[DFT (r2SCAN)] MgZr2Ir2 intermetallic (I4/mmm, No. 139): shear modulus = 51 GPa, Young's modulus = 136 GPa